Simulation summary

compound  space group  method  result
AuAg3Se6  P-1  PBEsol  DOS near EF (about ±0.2 eV) 0.468 states/eV per atom
Pd5Pt2Co  I4/mmm  MS0  highest spin moment of any atom 2.265 μ_B